| formula | symmetry | system | method | result |
|---|---|---|---|---|
| Zr₂Pb₄Sb₂O₁₃ | Imm2 | under 6 GPa | PET-MAD-S 1.6 (machine-learned potential) | volume per atom 14.0 Å3/atom |
| MnFe2Pt2Co7 | Pmm2 | +3% shear strain between [100] and [010] | DFT (PBE) | total magnetic moment per atom 1.75 μ_B/atom |
| Ti3CN2 | P-3m1 | - | DFT (PBE) | volume per atom 9.8 Å3/atom |
| AgSbS₂ | C2/m | at the lattice parameters of AuSbS₂ | DFT (PBE) | mean nearest-neighbour distance 2.650 Å; mean bond length between the Ag site and its 4 nearest neighbours 2.614 Å |